When AcRhH6 [R-3m] (-3% biaxial strain in the (0001) plane) is calculated with sX-LDA, the calculated smallest direct gap is 2.758 eV, the energy relative to the unstrained cell is 9.535 meV/atom and the mean in-plane stress, positive in tension is -5.187 GPa.
We ran WC on Ba2ZnO3 [Immm] (on the lattice of Sr2ZnO3) and found that its calculated smallest direct gap is 0.439 eV.
We ran evGW0@r2SCAN on Au2 Cu2 S4 Ti1 [#121] and found that its calculated smallest direct gap is 1.322 eV.
We ran B3PW91 on Cd1 Mg1 Te4 Zn2 [#156] and found that its calculated smallest direct gap is 2.111 eV.
We ran LC-ωPBE on Al2 B1 Ga1 N4 [#121] and found that its calculated smallest direct gap is 9.493 eV.
When hexagonal GeSb4Te7 [P-3m1] (+1.6% uniaxial strain along [1-100]) is calculated with HISS, the calculated smallest direct gap is 0.526 eV.
When Al4 Ge3 P4 Si1 [#8] ((001) biaxial strain, ε = +1%) is calculated with DD-r2SCANH, the calculated smallest direct gap is 1.357 eV.
When Cl2 Rb1 [#139] is calculated with DD-RSH-CAM, the calculated smallest direct gap is 6.609 eV.
We ran DFT-LDA on F2 H4 P2 Sn1 [#12] ((001) biaxial strain, ε = -3%) and found that its calculated smallest direct gap is 1.398 eV.
When 3C-SiC ((111) biaxial strain, ε∥ = +1%, ε⊥ = 0) is calculated with GFN1-xTB (tight binding), the calculated smallest direct gap is 3.771 eV. Measurements on unstrained SiC (cubic, F-43m) find a smallest direct gap of 6.0 eV (300 K).
When H1 Na1 Se1 Zn1 [#166] ((112̄0) biaxial strain, ε = +0.75%) is calculated with HSE, the calculated smallest direct gap is 3.286 eV.
We ran DD-r2SCANH on InNbF6 [Fm-3m] and found that its calculated smallest direct gap is 6.688 eV.